compound; system; functional; remark; thermochemical threshold energy at 0 K [eV]
the gas-phase ion-pair formation e⁻ + Ru(acac)2(CO)2 → Ru(acac)(CO)2⁺ + acac⁻ + e⁻; acac: acetylacetonato; PBE0-D3(BJ)//ωB97X-D3(BJ); not checked against measurements; 7.91
gas-phase dissociative ionization e⁻ + InMe(AsH3) → In(AsH3) + CH3⁺ + 2 e⁻; -; r2SCAN-D4//ωB97X-D3(BJ); not checked against measurements; 12.19
reaction SiCl₃I(g) + e⁻ → SiCl₃⁺(g) + I(g) + 2e⁻; -; B2GP-PLYP-D3(BJ)//ωB97X-D3(BJ); not checked against measurements; 10.91
gas-phase ion-pair formation e⁻ + SnCl4(OMe2) → SnCl3(OMe2)⁺ + Cl⁻ + e⁻; -; ωB97M-V//ωB97X-D3(BJ); not checked against measurements; 6.80
gas-phase dissociative electron attachment e⁻ + Htfac → CF3C(OH)CHCO⁻ (rearranged) + CH3; parent molecule: trifluoroacetylacetone (enol); ωB97M-V//ωB97X-D3(BJ); not checked against measurements; 0.34
the gas-phase dissociative electron attachment e⁻ + BCl2Br → BCl2⁻ + Br; -; r2SCAN-D4//ωB97X-D3(BJ); not checked against measurements; 3.08
O atom elimination from TaO(OH)₂ upon gas-phase electron capture to leave the Ta(OH)₂⁻ anion; -; CCSD(T)//ωB97X-D3(BJ); not checked against measurements; 7.34
NO + N⁺ + 2e⁻ channel in the electron ionization of gas-phase N₂O; parent molecule: nitrous oxide; PBE0-D3(BJ)//ωB97X-D3(BJ); -; 19.81
the gas-phase ion-pair formation e⁻ + MoOF3 → MoOF2⁺ + F⁻ + e⁻; -; B2GP-PLYP-D3(BJ)//ωB97X-D3(BJ); not checked against measurements; 10.73
the gas-phase dissociative ionization e⁻ + Te(NH2)(NEtMe) → Te(NEtMe)⁺ + NH2 + 2 e⁻; -; r2SCAN-D4//ωB97X-D3(BJ); "not checked against measurements; a ground state's spin is unsure"; 9.31
gas-phase ion-pair formation e⁻ + GaBr3(SMe2) → GaBr2(SMe2)⁺ + Br⁻ + e⁻; -; PBE0-D3(BJ)//ωB97X-D3(BJ); not checked against measurements; 6.84
gas-phase dissociative electron attachment e⁻ + ZnMe(nBu) → Zn(nBu) + CH3⁻; -; B2GP-PLYP-D3(BJ)//ωB97X-D3(BJ); not checked against measurements; 3.08
reaction CF₃CH₂CHF₂(g) + e⁻ → CF₃CH₂CHF⁺(g) + F(g) + 2e⁻; parent molecule: 1,1,1,3,3-pentafluoropropane; B2GP-PLYP-D3(BJ)//ωB97X-D3(BJ); this method's mean absolute error is over its lab check's limit; 13.49
neutral loss of NH₂ on electron ionization of gaseous Sn(NH₂)₃ (products: Sn(NH₂)₂⁺ + NH₂ + 2 e⁻); -; PBE0-D3(BJ)//ωB97X-D3(BJ); not checked against measurements; 9.62
W⁻ formation from gaseous W(NO) by electron attachment with loss of neutral NO; -; r2SCAN-D4//ωB97X-D3(BJ); "not checked against measurements; a ground state's spin is unsure"; 2.66
neutral loss of OH on electron ionization of gaseous Mg(OH)₂ (products: Mg(OH)⁺ + OH + 2 e⁻); -; B2GP-PLYP-D3(BJ)//ωB97X-D3(BJ); not checked against measurements; 12.09
ZrCl₂(NH₂) + Cl⁺ + 2e⁻ channel in the electron ionization of gas-phase ZrCl₃(NH₂); -; CCSD(T)//ωB97X-D3(BJ); not checked against measurements; 17.85
H⁻ formation from gaseous SiH₄ by electron-induced ion-pair dissociation, leaving SiH₃⁺; -; ωB97M-V//ωB97X-D3(BJ); not checked against measurements; 11.13
gas-phase dissociative ionization e⁻ + Se(vinyl) → Se⁺ + C2H3 + 2 e⁻; -; r2SCAN-D4//ωB97X-D3(BJ); not checked against measurements; 12.99
gas-phase ion-pair formation e⁻ + SnMe(NMe2) → SnMe⁺ + NMe2⁻ + e⁻; -; B2GP-PLYP-D3(BJ)//ωB97X-D3(BJ); not checked against measurements; 9.05
gas-phase dissociative electron attachment e⁻ + As(vinyl)2 → As(vinyl)⁻ + C2H3; -; CCSD(T)//ωB97X-D3(BJ); not checked against measurements; 1.98
gas-phase dissociative ionization e⁻ + MgH(iPr) → Mg(iPr)⁺ + H + 2 e⁻; -; ωB97M-V//ωB97X-D3(BJ); not checked against measurements; 9.22
the gas-phase ion-pair formation e⁻ + Rh(hfac) → Rh⁺ + hfac⁻ + e⁻; hfac: hexafluoroacetylacetonato; B2GP-PLYP-D3(BJ)//ωB97X-D3(BJ); "not checked against measurements; a ground state's spin is unsure; an atom's spin-orbit lowering may be too small"; 7.11
the gas-phase ion-pair formation e⁻ + LuBr2 → LuBr⁺ + Br⁻ + e⁻; -; CCSD(T)//ωB97X-D3(BJ); not checked against measurements; 7.55